DFT results

crystal, case, method, remark, NQCC C_Q for ¹⁷O [MHz], η_Q
low-density a-InGaZnO4 (ρ = 5.24 g/cm³), "O atom (neighbours Zn at 1.82 Å (which has 3 O), Ga at 1.88 Å (4 O), Zn at 1.90 Å (4 O); 2.99 Å from the defect) at an O vacancy (charge 0; the missing O was bonded to 2 Ga and 1 Zn; nearest metals Ga at 1.6 Å, Ga at 1.7 Å, Zn at 2.6 Å, Ga at 3.3 Å and Zn at 3.5 Å)", r2SCAN, such values missed their lab check; a learned potential made the glass, 5.61, 0.34